Simulation summary

* OH-terminated α-cristobalite SiO2(101) with 4.9 single Si-OH groups per nm², band of the O-H stretch of OH bonded to Hf (the higher in wavenumber of 2 such; one mode per cell) at the reacting site after the step Hf-O-H* + SiMe3(NMe2) → Hf-O-SiMe3* + HNMe2 (earlier: HfCl4 binds at O-H and loses Cl as HCl, then H2O replaces the grafted group's Cl with OH, releasing HCl (three times)), in-plane cell area of 1.6 nm²: r2SCAN+rVV10 (remark: the product may have lower forms) mean bond distance of the stretching bonds 0.959 angstrom, axial component of the bond's Cartesian interatomic force constant 51.3 eV/Å²